First-principles data

HSE06 run on CrMn₂Pt (P4/mmm) (remark: doubtful) finished: DOS within ~0.2 eV of E_F = 0.187 states/eV per atom, spin polarization near E_F = -53.24 %, largest local magnetic moment (spin contribution) = 3.775 μ_B
PBEsol run on Sr₂TiNbO₆ (I4/m) finished: elastic tensor component C33 = 358.3 GPa, elastic tensor component C44 = 46.32 GPa, isotropic Poisson ratio (VRH) = 0.310, longitudinal wave velocity of the polycrystalline aggregate = 7.140 km s⁻¹, transverse sound velocity v_t of the polycrystalline aggregate = 3.745 km s⁻¹, Debye temperature derived from elastic moduli = 539.4 K